Calculated properties

Compound & Symmetry & Case & Theory & Remark & Result \\
\hline
orthorhombic F & Fmmm & at 6 GPa & PBE0 & - & calculated minimum direct band gap 6.050 eV \\
Al6TeSe2S3 & P3m1 & - & HSE06+D3 & - & calculated minimum direct band gap 2.036 eV; median of the optical transition energies 6.311 eV \\
SrAg2SiO3Se & P1 & - & HSE & doubtful & calculated minimum direct band gap 2.100 eV; hole conductivity effective mass (directional harmonic mean) 0.774 m_0 \\
trigonal potassium indium molybdenum oxide KInMo2O8 & P-3m1 & on the lattice of RbInMo2O8 & HSE & - & calculated minimum direct band gap 5.783 eV \\
LiScPb2O6 & R3 & - & DFT-LDA & - & calculated minimum direct band gap 1.248 eV \\
monoclinic Hf3S3Se2Te & Cm & - & vdW-DF-cx & doubtful: the gap is so narrow that the bands may be crossed or inverted & calculated minimum direct band gap 0.202 eV \\
triclinic ScAl3P4S12Se4 & P1 & - & M11-L & - & calculated minimum direct band gap 2.004 eV \\
orthorhombic beryllium cadmium zinc selenide BeCdZnSe3 & Imm2 & -2.4% uniaxial strain along [010] & DD-r2SCANH & - & calculated minimum direct band gap 2.623 eV \\
cubic KYHfTiO6 & F-43m & - & HSE & - & calculated minimum direct band gap 3.790 eV \\
trigonal cesium calcium bismuth bromide CsCaBiBr6 & P-31c & - & DD-RSH-CAM & - & calculated minimum direct band gap 6.006 eV \\
rhombohedral mercury molybdenum fluoride HgMoF6 & R-3 & - & HSE & - & calculated minimum direct band gap 0.997 eV \\
monoclinic C5H8Se3 & C2/c & on the lattice of C5H8Te3 & r2SCAN+D3(BJ) & - & calculated minimum direct band gap 2.026 eV \\